With r²SCAN, we obtain for Ru4GaAl4Ge (space group Pmm2) a V/N of 13.6 Å3/atom.